Computed values

Mg<sub>4</sub>Ag<sub>3</sub>PtSb<sub>4</sub> [P-43m, #215] was studied in PET-OMAD-S (machine-learned potential), where its heat of formation equals -0.36 eV per atom.

Within r²SCAN+D3(BJ), Sr2K2AsPO8 [Amm2] (remark: doubtful) is found to have a hole effective mass (harmonic mean over directions) of 6.649 m_0.

Within M11, Cs2HfCl4Br2 [C2/m] is found to have a calculated direct band gap of 10.27 eV.

Within rVV10, ordered Sn<sub>0.25</sub>Ge<sub>0.75</sub>S<sub>2</sub> [C2/m, #12] is found to have a heat of formation of -0.33 eV per atom.

Zr4AlB7 [P-6m2] was studied in HSE, where its density of states N(E) averaged over approximately E<sub>F</sub> ± 0.4 eV equals 0.098 states/eV per atom and its highest zone-center phonon frequency of the computed cell equals 805.9 cm-1.

Within MACE-MPA-0 (machine-learned potential), ordered TiTa<sub>0.5</sub>Nb<sub>0.5</sub>Ru<sub>2</sub> [P4/mmm, #123] is found to have a polycrystalline shear modulus in the Voigt-Reuss-Hill approximation of 53.50 GPa, a Young's modulus (Voigt–Reuss–Hill average) of 148.0 GPa, a single-crystal elastic constant C11 of 285.1 GPa, a single-crystal elastic constant C12 of 162.4 GPa, a single-crystal elastic constant C13 of 181.3 GPa and a single-crystal elastic constant C33 of 272.8 GPa.

Y<sub>3</sub>InO [Pm-3m, #221] was studied in GGA-PBEsol, where its mean atomic volume equals 21.0 A^3/atom.

TiV<sub>4</sub>AlC<sub>2</sub> [P-6m2, #187] was studied in r²SCAN+SOC, where its heat of formation equals -0.50 eV per atom.

Within r²SCAN, GdIr<sub>2</sub>Ga<sub>2</sub> [I4/mmm, #139] is found to have a magnetization M of 1.45 μ_B/atom.

In<sub>4</sub>P<sub>2</sub>NSb [Pmm2, #25] was studied in DFT-LDA (remark: doubtful: it includes the strain energy of another functional's geometry), where its ΔH<sub>mix</sub> relative to In<sub>4</sub>N<sub>3</sub>Sb (Pmm2) and In<sub>4</sub>P<sub>3</sub>Sb (Pmm2) equals 32.20 meV atom⁻¹.

Sr<sub>2</sub>IrCd [Cm, #8] ((001) biaxial strain, ε = +2.25%) was studied in HSE, where its minimum optical phonon frequency ω<sub>min</sub> at the Γ point (imaginary modes negative) equals 75.58 cm-1.

Sr2CuO3 [Immm] was studied in DFT-LDA, where its density of states N(E) averaged over approximately E<sub>F</sub> ± 0.2 eV equals 0.114 states/eV per atom.

Within r²SCAN+D3(BJ)-ATM, ordered Ga<sub>0.75</sub>Al<sub>0.25</sub>P<sub>0.5</sub>As<sub>0.5</sub> [Fmm2, #42] is found to have a calculated direct band gap of 1.746 eV.

Within optPBE-vdW, Hg3Se2Te [P3m1] is found to have a minimum optical phonon frequency ω<sub>min</sub> at the Γ point (imaginary modes negative) of 13.62 cm-1.

ordered Ge<sub>0.5</sub>Si<sub>2.5</sub>N<sub>4</sub> [F-43m, #216] (-1.6% uniaxial strain parallel to [111]) was studied in PET-OMat-S (machine-learned potential), where its strain energy equals 4.723 meV atom⁻¹ and its σ<sub>uniaxial</sub> (tensile > 0) equals -10.91 GPa.

Na<sub>2</sub>PtS<sub>2</sub> [Immm, #71] was studied in WC (remark: without LO-TO splitting), where its highest Γ-point phonon frequency equals 352 cm-1.